Calculated properties

- wurtzite AlN [P6$_{3}$mc], B$_\text{Al}$-Ge$_\text{Al}$ complex, charge +1, Cs symmetry, local vibrational mode: the 2nd highest of 2, in a phonon gap: DFT-r2SCAN KE(N)/KE(mode) for N at 1.65 Å from defect B (higher ratio of 2 such atoms) 0.23, kinetic energy distribution (KED) fraction for the more weakly contributing of 2 N atoms located 1.65 Å from the defect B 0.22, fraction of the mode's kinetic energy localized on the defect's B atom 0.12, fraction of the mode's kinetic energy on one N atom 1.79 Å from the defect B atom 0.06
- zinc-blende InP [F-43m], Mg on In's site next to Si on In's site, charge 0, Cs symmetry, local vibrational mode: the 3rd highest of 12 found about its light atoms: DFT-r2SCAN (remark: further local modes may be missing) fraction of the mode's kinetic energy localized on the defect's Si atom 0.58, squared amplitude of the normalised mass-weighted eigenvector on a P atom 2.32 Å from the defect Si, larger of 2 such values 0.19, kinetic energy fraction of the mode localized on the smaller contributor of the 2 P neighbors at 2.32 Å from the defect Si 0.18, angle between ⟨110⟩ and the displacement of the defect Si atom 2 °